First-principles data

When cobalt at the lithium position in Li₅TaO₅ (C2/m) (Wyckoff site 4i, x = 0.29, y = 0, z = 0.15) is calculated with HSE06, the triple donor level (3+/2+) above Ev is 0.31 eV, the triple donor level (3+/2+) below Ec is 5.05 eV, the double donor level (2+/+) above Ev is 1.61 eV, the double donor level (2+/+) below Ec is 3.75 eV, the donor level (+/0) above Ev is 4.19 eV and the donor level (+/0) below Ec is 1.18 eV.
We ran DD-RSH-CAM on the vanadium self-interstitial in V₂WO₈ (Cm) and found that its transition level (5+/4+) above Ev is 1.40 eV and its transition level (5+/4+) below Ec is 2.35 eV.
When praseodymium at the lead position in Pb₃GeO₅ (P2₁) (on the 2a site, fractional coordinates 0.01, 0.73, 0.5) is calculated with HSE06 (remark: 4f levels left out), the donor level (+/0) above Ev is 3.27 eV and the donor level (+/0) below Ec is 0.03 eV.
We ran r²SCAN on a complex of indium at the gallium position and nitrogen at the oxygen position in monoclinic gallium(III) oxide and found that its donor level (+/0) above Ev is 0.57 eV and its acceptor level (0/-) above Ev is 1.64 eV.
When interstitial In in BaIn2O4 (P21/m) is calculated with DD-RSH-CAM, the transition level (3+/+) above Ev is 2.89 eV and the transition level (3+/+) below Ec is 2.13 eV.
When the oxygen self-interstitial in B-tantala (C2/c) is calculated with r²SCAN with HSE06 band edges, the transition level (2+/0) above Ev is 1.31 eV, the transition level (2+/0) below Ec is 3.38 eV, the transition level (0/2-) above Ev is 2.60 eV and the transition level (0/2-) below Ec is 2.10 eV.
When nitrogen at the tellurium position in HgCd₃Te₄ (P4̄3m) is calculated with r²SCAN+rVV10 with HSE06 band edges, the acceptor level (0/-) above Ev is 0.04 eV and the acceptor level (0/-) below Ec is 1.08 eV.
When chlorine at the sulfur position in distorted perovskite strontium hafnium sulfide (on the 4c site with fractional coordinates (0.48, 0.25, 0.59)) is calculated with HSE06, the donor level (+/0) above Ev is 2.32 eV and the donor level (+/0) below Ec is 0.00 eV.
When the sulfur vacancy in Mg₂ZnSe₂S (Cmc2₁) is calculated with DD-RSH-CAM, the transition level (2+/0) above Ev is 2.42 eV, the transition level (2+/0) below Ec is 1.97 eV, the acceptor level (0/-) above Ev is 4.06 eV, the acceptor level (0/-) below Ec is 0.33 eV, the double acceptor level (-/2-) above Ev is 4.26 eV and the double acceptor level (-/2-) below Ec is 0.13 eV.
When niobium at the titanium position in bismuth pyrotitanate (C2/m) is calculated with HSE06, the triple acceptor level (2-/3-) above Ev is 3.76 eV and the triple acceptor level (2-/3-) below Ec is 0.10 eV.
We ran r²SCAN with HSE06 band edges on the indium self-interstitial in rhombohedral indium(III) oxide (remark: further charges may be stable) and found that its triple donor level (3+/2+) above Ev is 2.57 eV, its triple donor level (3+/2+) below Ec is 0.17 eV, its double donor level (2+/+) above Ev is 2.66 eV, its double donor level (2+/+) below Ec is 0.07 eV, its donor level (+/0) above Ev is 2.72 eV and its donor level (+/0) below Ec is 0.02 eV.
When antisite selenium on the bismuth sublattice in rhombohedral silver bismuth selenide (R3̄m) is calculated with r²SCAN with HSE06 band edges, the transition level (+/-) above Ev is 0.31 eV and the transition level (+/-) below Ec is 0.42 eV.